Simulation summary

r2SCAN run on Fe3Au (Pm-3n, cubic) finished: rigidity modulus = 64 GPa, modulus of elasticity = 169 GPa
r2SCAN+rVV10 run on Y2MgS4 (I-4m2, tetragonal) finished: enthalpy of formation = -2.16 eV/atom